Calculated properties

At the r²SCAN+rVV10 level, Ba2NCl (R-3m) shows a net magnetic moment of 0.00 μB/atom.
According to r²SCAN, BiAu$_3$Mg$_4$ (P4/mmm) has a net magnetic moment of 0.00 μB/atom.
According to r²SCAN+D4, Cd$_2$LiBrCl$_4$ (Cm) has a net magnetic moment of 0.00 μB/atom.
According to GGA-PBEsol, In$_2$MgCa (Fm$\bar{3}$m) has a net magnetic moment of 0.00 μB/atom.
According to r²SCAN, RbHClF (Pmc2$_1$) has a net magnetic moment of 0.00 μB/atom.
At the r²SCAN+U level, CrLiNa$_2$F$_6$ (Fm$\bar{3}$m) shows a net magnetic moment of 0.00 μB/atom.
At the r²SCAN+rVV10 level, CrB-type AlHf (Cmcm) shows a net magnetic moment of 0.00 μB/atom.
At the r²SCAN level, NiZn$_2$O$_4$ (Cmmm) shows a net magnetic moment of 0.00 μB/atom.